[r²SCAN] V_O with added N near the a-SiO2/a-InGaZnO4 interface (model 2), 1.3 angstroms inside the InGaZnO4 (amorphous) from interface 2 (remark: one site in one model; the glass itself may hold the carrier; the passivant doesn't stay bonded at the defect; includes a wider rearrangement of the stack; an unsure charge correction; the same calculation in HSE06 missed its lab check): +4/+3 trap level above the valence band edge of amorphous InGaZnO4 = 0.07 eV